Calculated properties

Formula, Space group, Method, Remark, Result
Sc6CoNi3Zn2, No. 107, r²SCAN, -, frequency of the lowest Γ-point optical mode (negative values denote imaginary frequencies) 83.19 cm-1
Ba4Se3Te, No. 47, PBEsol, without LO-TO splitting, maximum zone-center phonon frequency (no LO-TO splitting) 134 cm-1